First-principles data

BHCl$_2$ on the (110) surface of molybdenum / optB88-vdW//rev-vdW-DF2 (remark: the same calculation in rev-vdW-DF2 missed its lab check on binding energies) / harmonic free energy of adsorption at 10 Pa and 200 °C -1.03 eV / harmonic free energy of adsorption at 10 Pa and 300 °C -0.77 eV / harmonic free energy of adsorption at 10 Pa and 400 °C -0.51 eV
CH$_3$C(O)NCH$_2$ on the (0001) surface of ruthenium / rev-vdW-DF2 (remark: this method missed its lab check on binding energies) / harmonic free energy of adsorption at 10 Pa and 200 °C -1.44 eV / harmonic free energy of adsorption at 10 Pa and 300 °C -1.14 eV / harmonic free energy of adsorption at 10 Pa and 400 °C -0.84 eV
CH$_3$F adspecies on the Si termination of tetragonal MoSi$_2$(112) / rev-vdW-DF2 (remark: this method missed its lab check on binding energies) / harmonic free energy of adsorption at 10 Pa and 200 °C 0.75 eV / harmonic free energy of adsorption at 10 Pa and 300 °C 0.94 eV / harmonic free energy of adsorption at 10 Pa and 400 °C 1.13 eV